Simulation summary

Calculations on a C atom (bonded to 3 H and 2 Al) of intact adsorbed Al2Me6 on OH-terminated α-cristobalite SiO2(101) bearing 4.9 single Si–OH groups per square nanometer (coverage 0.61 per nm²) with r2SCAN on r2SCAN+rVV10 geometries (remark: partly dissociated, with a bond stretched by over 18%) yield a ground-state Bader charge of C of -0.70 e, a Bader charge of C with the core hole (hole charge included) of -1.44 e and a core-hole-induced increase in the adsorbate's Bader electron count (overestimates CT) of 0.06.